First-principles data

## gas-phase reaction ReO3(OEt) → ReO3 + OEt
PBE0-D3(BJ) results
length of the Re-O bond to the dissociating ligand before dissociation: 1.835 angstrom
summed Wiberg-Mayer bond order to the departing ligand: 0.85
relaxed force constant (1/compliance constant) of the scissile bond: 484 N/m
sum of Bader atomic charges over the leaving ligand in the reactant: -0.43 e
unrelaxed electronic dissociation energy: 433 kJ mol⁻¹

## the gas-phase reaction ReO3(OiPr) → ReO3 + OiPr
PBE0-D3(BJ) results
length of the Re-O bond to the dissociating ligand before dissociation: 1.832 angstrom
summed Wiberg-Mayer bond order to the departing ligand: 0.86
relaxed force constant (1/compliance constant) of the scissile bond: 484 N/m
sum of Bader atomic charges over the leaving ligand in the reactant: -0.42 e
unrelaxed electronic dissociation energy: 442 kJ mol⁻¹